With transition-state theory on r2SCAN+rVV10, we obtain for the reaction C3H7O* + H2 → iPrOH + H* at a full inhibitor layer of isopropanol (bound by iPrOH → C3H7O* + ½ H2; 5.0 per nm²) on bare TiN(100) slab (A = 1.78 nm², P = 10 Pa) (remark: this method missed its lab check on layers' densities and losses; the reference surface relaxed to a lower form) an Arrhenius-form activation energy for release of the gaseous product from the surface at 250 °C of 1.02 eV, a log10 of the prefactor of desorption of the gaseous product in s⁻¹ at 250 °C of 18.6, a lg(k_des/s⁻¹) for gaseous product desorption, T = 250 °C of 8.7 and a log10 of the reactive sticking probability at 250 °C of -14.3. With transition-state theory on r2SCAN+rVV10, we obtain for the reaction [C6H5N]H* + Mo(NtBu)2(NMe2)2 → [C6H5N]Mo(NtBu)2(NMe2)* + HNMe2 (Mo(NtBu)2(NMe2)2 = bis(tert-butylimido)bis(dimethylamido)molybdenum) at a full inhibitor layer of aniline (bound by aniline → C6H6N* + ½ H2; 2.7 per nm²) on W (110), bare (A = 1.48 nm², P = 10 Pa) (remark: not checked against measurements; with estimated vibrations) an Arrhenius-form activation energy for release of the gaseous product from the surface at 250 °C of 0.58 eV, a log10 of the prefactor of desorption of the gaseous product in s⁻¹ at 250 °C of 16.8 and a lg(k_des/s⁻¹) for gaseous product desorption, T = 250 °C of 11.3. Calculations on the reaction Mo(cht)(CO)3 → C10H7MoO3* + H* (by C-H scission, and then H2O leaves to the gas, taking the surface's OH with it; Mo(cht)(CO)3 = tricarbonyl(cycloheptatriene)molybdenum) on native cobalt oxide, modelled as wurtzite CoO(0001) with 5.7 bridging OH/nm² (A = 1.40 nm², P = 10 Pa) with transition-state theory on HSE06-D3(BJ)//r2SCAN+rVV10 (remark: not checked against measurements) yield an Arrhenius-form activation energy for release of the gaseous product from the surface at 250 °C of 0.81 eV and a lg(k_des/s⁻¹) for gaseous product desorption, T = 250 °C of 8.5. Calculations on the reaction N-H* + HfCl4 → N-HfCl3* + HCl at a full inhibitor layer of (3-aminopropyl)triethoxysilane (bound by APTES → SiC9H22NO3* + H*; 1.7 per nm²), less one molecule per cell, on amorphous Si3N4 surface with 4.3 NH2 nm⁻² and 4.3 NH nm⁻² (A = 1.16 nm², P = 10 Pa) with transition-state theory on ωB97M-V//r2SCAN+rVV10 (remark: not checked against measurements; its edge-sharing tetrahedra may be unusually reactive; one patch of a glass that a learned potential made; the separated products may be too high; the slab has a lower form; with estimated vibrations) yield an Arrhenius-form activation energy for release of the gaseous product from the surface at 250 °C of 0.69 eV and a lg(k_des/s⁻¹) for gaseous product desorption, T = 250 °C of 9.1. Calculations on the reaction [C6H6N]* + Hf(MeCp)2Me2 → Me* + [C6H6N]Hf(MeCp)2Me (Hf(MeCp)2Me2 = dimethylbis(methylcyclopentadienyl)hafnium) at a full inhibitor layer of aniline (bound by aniline → C6H6N* + ½ H2; 5.4 per nm²) on Cu (111), bare (A = 1.48 nm², P = 10 Pa) with transition-state theory on r2SCAN+rVV10 (remark: not checked against measurements; a surface atom is drawn up, over an unknown barrier; the separated products may be too high; with estimated vibrations) yield an Arrhenius-form activation energy for release of the gaseous product from the surface at 250 °C of 1.19 eV, a log10 of the prefactor of desorption of the gaseous product in s⁻¹ at 250 °C of 19.0 and a lg(k_des/s⁻¹) for gaseous product desorption, T = 250 °C of 7.6. With transition-state theory on r2SCAN+rVV10, we obtain for the reaction C2H5O* + H2O → EtOH + OH* at a full inhibitor layer of ethanol (bound by EtOH → C2H5O* + H*; 5.1 per nm²) on clean (001) surface of C54-TiSi2 (A = 1.57 nm², P = 10 Pa) (remark: this method missed its lab check on layers' densities and losses; other bonds change too; the reference surface relaxed to a lower form; the slab has a lower form; the surface rearranged as it relaxed) an Arrhenius-form activation energy for release of the gaseous product from the surface at 250 °C of 0.99 eV, a log10 of the prefactor of desorption of the gaseous product in s⁻¹ at 250 °C of 17.4 and a lg(k_des/s⁻¹) for gaseous product desorption, T = 250 °C of 7.8. With transition-state theory on HSE06-D3(BJ)//r2SCAN+rVV10, we obtain for the reaction Mo(CO)6 → Mo(CO)5* + CO on bare amorphous HfO2 surface (A = 1.19 nm², P = 10 Pa) (remark: not checked against measurements; one patch of a glass that a learned potential made) an Arrhenius-form activation energy for release of the gaseous product from the surface at 250 °C of 0.20 eV and a lg(k_des/s⁻¹) for gaseous product desorption, T = 250 °C of 12.5. Calculations on the reaction C6H6N* + H2 → aniline + H* at a full inhibitor layer of aniline (bound by aniline → C6H6N* + H*; 1.4 per nm²) on dehydrated a-SiO2 (1.4 free OH nm⁻², strained and exposed Si) (A = 1.45 nm², P = 10 Pa) with transition-state theory on ωB97M-V//r2SCAN+rVV10 (remark: r2SCAN+rVV10 missed its lab check on layers' densities and losses; one patch of a glass that a learned potential made; the slab has a lower form) yield an Arrhenius-form activation energy for release of the gaseous product from the surface at 250 °C of 0.47 eV and a lg(k_des/s⁻¹) for gaseous product desorption, T = 250 °C of 11.4. With transition-state theory on optB88-vdW//r2SCAN+rVV10, we obtain for the reaction [C4H9O3P]H* + Hf(NMe2)4 → [C4H9O3P]Hf(NMe2)3* + HNMe2 (Hf(NMe2)4 = tetrakis(dimethylamido)hafnium) at a full inhibitor layer of butylphosphonic acid (bound by BuPO3H2 + OH* → PC4H10O3* + H2O; 3.4 per nm²) on amorphous MoO3 with 4.1 OH per nm² (a model of molybdenum's native oxide) (1.46 nm² cell, gas at 10 Pa) (remark: not checked against measurements; a chelated product may be lower; an upper limit; its electronic state is in doubt; may be too low, as electrons probably enter the slab's coarsely sampled conduction band; one patch of a glass that a learned potential made; with estimated vibrations) an Arrhenius-form activation energy for release of the gaseous product from the surface at 250 °C of 0.80 eV and a lg(k_des/s⁻¹) for gaseous product desorption, T = 250 °C of 7.2. With transition-state theory on r2SCAN+rVV10, we obtain for the reaction O-H* + Ru(EtCp)(dmpd) → O-Ru(EtCp)* + Hdmpd (Ru(EtCp)(dmpd) = (2,4-dimethylpentadienyl)(ethylcyclopentadienyl)ruthenium) on amorphous WO3 with 4.1 OH per nm² (a model of tungsten's native oxide) (1.46 nm² cell, gas at 10 Pa) (remark: not checked against measurements; one patch of a glass that a learned potential made) an Arrhenius-form activation energy for release of the gaseous product from the surface at 250 °C of 1.30 eV, a log10 of the prefactor of desorption of the gaseous product in s⁻¹ at 250 °C of 20.3 and a lg(k_des/s⁻¹) for gaseous product desorption, T = 250 °C of 7.7. Calculations on the reaction C8H11O3Si* + H2 → C8H12O3Si + H* at a full inhibitor layer of trimethoxy(phenyl)silane (bound by SiPh(OMe)3 + H* → SiC8H11O2* + CH4O; 1.8 per nm²) on amorphous Al2O3 with 7.2 OH per nm² (1.11 nm² cell, gas at 10 Pa) with transition-state theory on r2SCAN+rVV10 (remark: this method missed its lab check on layers' densities and losses; one patch of a glass that a learned potential made; other bonds change too; the slab has a lower form; with estimated vibrations) yield an Arrhenius-form activation energy for release of the gaseous product from the surface at 250 °C of 1.66 eV, a log10 of the prefactor of desorption of the gaseous product in s⁻¹ at 250 °C of 21.2 and a lg(k_des/s⁻¹) for gaseous product desorption, T = 250 °C of 5.2. With transition-state theory on optB88-vdW//r2SCAN+rVV10, we obtain for the reaction O-H* + Ti(NMe2)4 → O-Ti(NMe2)3* + HNMe2 (Ti(NMe2)4 = tetrakis(dimethylamido)titanium) on disordered RuO2 layer on Ru(0001), with 3.8 OH per nm² (a model of ruthenium's native oxide) (1.57 nm² cell, gas at 10 Pa) (remark: not checked against measurements; its electronic state is in doubt; one patch of a glass that a learned potential made) an Arrhenius-form activation energy for release of the gaseous product from the surface at 250 °C of 0.88 eV and a lg(k_des/s⁻¹) for gaseous product desorption, T = 250 °C of 10.6. With transition-state theory on ωB97M-V//r2SCAN+rVV10, we obtain for the reaction Ru(dmbd)(CO)3 → Ru(dmbd)(CO)2* + CO (Ru(dmbd)(CO)3 = tricarbonyl(2,3-dimethylbutadiene)ruthenium) on Si(100)-(2×1), with one OH and one H on each dimer, and every OH on the same side of the row (1.18 nm² cell, gas at 10 Pa) (remark: not checked against measurements; with estimated vibrations) an Arrhenius-form activation energy for release of the gaseous product from the surface at 250 °C of 0.05 eV and a lg(k_des/s⁻¹) for gaseous product desorption, T = 250 °C of 12.9.